Simulation summary

DFT (PBE) predicts that schreibersite (Fe2NiP) has a theoretical lowest unoccupied minus highest occupied band energy on the Brillouin-zone sampling grid (can exceed the band gap, 0 if smaller than 0.1 eV) of 0.00 eV.
DFT (PBEsol) predicts that Ba5Sb2OSe (P4/mmm, No. 123) has an incompressibility of 38 GPa.
rev-vdW-DF2 predicts that Hf2NbS5Te (Cm, No. 8) (-0.5% uniaxial strain along [100]) has an atomic volume of 22.3 A^3/atom.
r2SCAN+rVV10 predicts that manganese(II) perrhenate (P-3m1, No. 164) (+1.5% biaxial strain in the (0001) plane, other dimensions held) (remark: not the ground state) has an average nearest-neighbor distance of 1.761 angstrom, a shortest center-to-vertex distance in the Mn coordination polyhedron of 2.118 angstrom and a longest Mn bond length in the first coordination shell of 2.118 angstrom.
DFT (PBEsol) predicts that B6As5Sb (Cm, No. 8) (+2% biaxial strain in the (001) plane) has an orientationally averaged effective hole mass (harmonic average) of 0.228 m0, a total energy per atom referenced to zero strain of 10.17 meV atom⁻¹ and an average in-plane stress (tensile positive) of 5.556 GPa.
PET-OMat-S (machine-learned potential) predicts that NbCu7 (Fm-3m) has an incompressibility of 137 GPa.
DFT (r2SCAN) predicts that Al3MoC4 (R-3m, No. 166) (on the lattice of Ti3MoC4) has an incompressibility of 190 GPa.
DFT (PBEsol) gives In4AlP2Sb3 (Imm2, No. 44) (remark: without LO-TO splitting) a highest Γ-point phonon frequency of 338 cm-1.